Ta2Mo2S5Te3 (Cm), Br substituting for S (site 3 of 5), 1 in 10
functional: PET-MAD-S 1.6 (machine-learned potential)
remark: doubtful: it includes the strain energy of another functional's geometry
substitution energy: 0.24 eV

NiMg (Pm-3m)
functional: WC
density of states within about 0.4 eV of the Fermi level: 0.482 states/eV per atom

Mg3Zn2CdTe6 (P31m)
functional: r2SCAN
energy of formation: -0.80 eV/atom

Ga4As3N (P-43m)
functional: PBE+D3(BJ)
remark: doubtful
density of states within about 0.4 eV of the Fermi level: 0.098 states/eV per atom

ZrSiO4 (I-4m2), (100) surface, 9.3 Å film
functional: RPBE
ionization energy: 5.21 eV

Pb2Si4C5Ge (Cm)
functional: PBEsol
volume: 14.1 Å³/atom

LiLaVO₄ (P4/nmm), (1 0 0) surface, 7.6 Å film
functional: PBE
work function: 2.84 eV

SrCaH₄ (Pmc2₁), (0 1 0) surface, 20.8 Å film
functional: LDA
ionization energy: 4.06 eV

MoSeTe (P-3m1), free-standing 2D crystal, 1 layer
functional: r2SCAN
remark: doubtful
ionization energy: 4.93 eV

IrNiGeSi (Pmn2₁), (1 0 0) surface, 3.5 Å film
functional: PET-OMat-S (machine-learned potential)
surface energy: 1.24 J/m2

Fe₃Co (Cmmm), (0 1 0) surface, 4.0 Å film
functional: PBE
mean distance to the nearest neighbour: 2.394 Å
distance between the film's outermost nuclei: 1.974 Å
shortest distance between two atoms: 2.325 Å

Sn₂Ge₂SeS₂Te (Pm)
functional: rev-vdW-DF2
energy of mixing from Sn2Ge2Se3Te and Sn2Ge2S3Te in the Pm structure: 9.505 meV/atom

Ni₂AlBi (Pmn2₁)
functional: PET-OMat-S (machine-learned potential)
energy of formation: -0.18 eV/atom

InGaO₃ (Cm), neutral In vacancy (6-fold site), 30-atom cell
functional: r²SCAN+rVV10
net spin moment of the cell: 3 μB
largest spin moment on one atom: 0.600 μB

Ni3In2Sb2 (Cm), Co substituting for Ni (next to 3 In, 2 Ni and 3 Sb), 16.7% Co
functional: PBE
lattice constant a: 12.42 Å
lattice constant b: 4.036 Å
lattice constant c: 5.309 Å
mean distance from the doped site to its 8 nearest neighbours: 2.645 Å
change in volume per atom: -0.246 %

Bi4O4Br3Cl (I4mm)
functional: PBE+D3(BJ)
mean electron mass: 0.41 m_e